Simulation summary

HISS run on incorporated water (one molecule, as H2O or two hydroxyls) in low-density InGaZnO4 glass (ρ = 4.75 g·cm⁻³), at a site beside a void where it rests at charge 0 as two hydroxyls, with O bonded to Ga at 1.84 Å, In at 2.45 Å, and O bonded to Zn at 1.92 Å, In at 2.25 Å (remark: a learned potential made the glass; not checked against measurements, and a related check on crystals missed; one site in one model) finished: energy change on splitting the molecule into two hydroxyl groups = -0.43 eV